First-principles data

DFT-LDA gives Ni2FeCo [Pmm2, No. 25] a density of states within about 0.2 eV of the Fermi level of 0.962 states/eV per atom, a mean Fermi velocity of 2.690 10⁵ m/s, a spin polarisation near the Fermi level of -62.77 % and a largest spin moment on one atom of 2.518 μB.
GGA-PBEsol predicts that cubic Pt3Al has a density of states within about 0.2 eV of the Fermi level of 0.656 states/eV per atom, a mean Fermi velocity of 3.850 10⁵ m/s and an energy relative to the P4/mbm structure of 6.53 meV/atom.
MS2 predicts that L12 Ni3Ge [Pm-3m, No. 221] (remark: doubtful) has a density of states within about 0.2 eV of the Fermi level of 0.526 states/eV per atom.
r²SCAN gives Ta4VCN4 [Cm, No. 8] (-3% uniaxial strain along [001]) a density of states within about 0.2 eV of the Fermi level of 0.385 states/eV per atom, an energy relative to the unstrained cell of 15.90 meV/atom and a uniaxial stress, positive in tension of -15.82 GPa.
GGA-PBE predicts that aluminium [Fm-3m, No. 225] (+2% uniaxial strain along [111], other dimensions held) has a density of states within about 0.2 eV of the Fermi level of 0.402 states/eV per atom, a mean Fermi velocity of 15.25 10⁵ m/s, an energy relative to the unstrained cell of 1.841 meV/atom and a uniaxial stress, positive in tension of 2.275 GPa.
GGA-PBEsol gives Cs2AgTlCl6 [P4/mmm, No. 123] a density of states within about 0.2 eV of the Fermi level of 0.134 states/eV per atom.
r²SCAN predicts that WAl [Imma, No. 74] has a density of states within about 0.2 eV of the Fermi level of 0.530 states/eV per atom.
GGA-PBE gives CdB2CSi [Ima2, No. 46] (at 9 GPa) a density of states within about 0.2 eV of the Fermi level of 0.152 states/eV per atom.
DFT-LDA predicts that AuAgSb [P4/nmm, No. 129] (on the lattice of AuCuSb) has a density of states within about 0.2 eV of the Fermi level of 0.290 states/eV per atom.
GGA-PBEsol gives Sr2NbTiO6 [I4/m, No. 87] a density of states within about 0.2 eV of the Fermi level of 0.212 states/eV per atom, a shear modulus (Hill average) of 70.98 GPa, a Young's modulus (Hill average) of 188.1 GPa, an elastic constant C11 of 291.0 GPa, an elastic constant C12 of 111.1 GPa and an elastic constant C13 of 113.1 GPa.
GGA-PBEsol predicts that GeTiCSn [Pmm2] (on the lattice of GeSiCSn) has a density of states within about 0.2 eV of the Fermi level of 0.457 states/eV per atom and a mean Fermi velocity of 5.200 10⁵ m/s.
rVV10 gives BaGa2Al2 [C2/m, No. 12] (remark: doubtful) a density of states within about 0.2 eV of the Fermi level of 0.276 states/eV per atom.
GGA-PBEsol predicts that ordered Hf0.5Ti0.5Ge [Amm2, No. 38] has a density of states within about 0.2 eV of the Fermi level of 0.446 states/eV per atom and a mean Fermi velocity of 4.098 10⁵ m/s.
r²SCAN predicts that Pt3Au5 [P4mm] (on the lattice of Ni3Au5) has a density of states within about 0.2 eV of the Fermi level of 0.598 states/eV per atom.
GGA-PBEsol gives LiLaAg2 [P4/mmm, No. 123] (-1.6% uniaxial strain along [110]) a density of states within about 0.2 eV of the Fermi level of 0.640 states/eV per atom and a mean Fermi velocity of 5.240 10⁵ m/s.
DFT-LDA predicts that Si5C [I-4m2] (-2% uniaxial strain along [001]) has a density of states within about 0.2 eV of the Fermi level of 0.050 states/eV per atom.
GGA-PBE predicts that rock-salt InSb [Fm-3m] has a density of states within about 0.2 eV of the Fermi level of 0.658 states/eV per atom and a mean Fermi velocity of 9.756 10⁵ m/s.
DFT-LDA gives AuInS2 [P3m1] a density of states within about 0.2 eV of the Fermi level of 0.193 states/eV per atom.
GGA-PBE predicts that Ba2ZrNbO6 [P4/mmm] has a density of states within about 0.2 eV of the Fermi level of 0.234 states/eV per atom, a shear modulus (Hill average) of 89.15 GPa, a Young's modulus (Hill average) of 225.1 GPa, a Poisson's ratio (Hill average) of 0.263, a longitudinal speed of sound in a polycrystal of 6.615 km/s and a transverse speed of sound in a polycrystal of 3.753 km/s.
GGA-PBEsol predicts that CrMnO4 [Cmmm, No. 65] (-2.25% uniaxial strain along [100]) has a density of states within about 0.2 eV of the Fermi level of 0.338 states/eV per atom, a spin polarisation near the Fermi level of -63.37 %, a largest spin moment on one atom of 2.115 μB, an energy relative to the unstrained cell of 7.124 meV/atom and a uniaxial stress, positive in tension of -11.16 GPa.
GGA-PBEsol gives La2MnSiO6 [P4/mmm] a density of states within about 0.2 eV of the Fermi level of 0.209 states/eV per atom, a spin polarisation near the Fermi level of -68.04 % and a largest spin moment on one atom of 3.020 μB.
GGA-PBEsol predicts that TiTaRu2 [P4/mmm] (+0.5% uniaxial strain along [001]) has a density of states within about 0.2 eV of the Fermi level of 0.776 states/eV per atom, a mean Fermi velocity of 3.236 10⁵ m/s, an energy relative to the unstrained cell of 0.059 meV/atom and a uniaxial stress, positive in tension of 0.732 GPa.
PBE+D3(BJ) predicts that VPtTe4 [P2/m, No. 10] (-1.5% uniaxial strain along [001]) has a density of states within about 0.2 eV of the Fermi level of 0.610 states/eV per atom, a spin polarisation near the Fermi level of 47.04 %, a largest spin moment on one atom of 1.620 μB, an energy relative to the unstrained cell of 0.984 meV/atom and a uniaxial stress, positive in tension of -0.689 GPa.
GGA-PBEsol gives ZrTi2Si2Ge [Cmmm, No. 65] (at 10 GPa) a density of states within about 0.2 eV of the Fermi level of 0.498 states/eV per atom.
DFT-LDA predicts that Ni2GeSi [Pmm2] (+0.8% uniaxial strain along [001]) has a density of states within about 0.2 eV of the Fermi level of 0.313 states/eV per atom and a mean Fermi velocity of 5.928 10⁵ m/s.
GGA-PBEsol gives a free-standing 2D crystal of Hf2S2SeTe (-2.4% biaxial strain in its plane) a density of states within about 0.2 eV of the Fermi level of 0.190 states/eV per atom, an energy relative to the unstrained cell of 11.70 meV/atom and a mean in-plane stress, positive in tension of -1.919 N/m.
GGA-PBEsol gives SrCd2Sb2 [P-3m1] (on the lattice of BaCd2Sb2) (remark: doubtful) a density of states within about 0.2 eV of the Fermi level of 0.041 states/eV per atom.
DFT-LDA gives Sr2MoCrO6 [P4/mmm, No. 123] (+1% biaxial strain in the (001) plane) (remark: not the ground state) a density of states within about 0.2 eV of the Fermi level of 0.397 states/eV per atom, a spin polarisation near the Fermi level of 31.75 %, a largest spin moment on one atom of 2.071 μB and a mean in-plane stress, positive in tension of 3.798 GPa.
GGA-PBE predicts that CaOsS3 [I4/mcm, No. 140] has a density of states within about 0.2 eV of the Fermi level of 0.471 states/eV per atom.
GGA-PBEsol gives LiOsCa2O6 [Fm-3m, No. 225] a density of states within about 0.2 eV of the Fermi level of 0.422 states/eV per atom.
PBEsol+D3(BJ) gives LiAg2Pb [Fm-3m, No. 225] (on the lattice of LiAg2Sn) a density of states within about 0.2 eV of the Fermi level of 0.239 states/eV per atom and a mean Fermi velocity of 10.65 10⁵ m/s.
PBE+SOC gives elemental selenium [Pm-3m, No. 221] (+3.6% biaxial strain in the (001) plane) a density of states within about 0.2 eV of the Fermi level of 0.602 states/eV per atom and a mean in-plane stress, positive in tension of 3.367 GPa.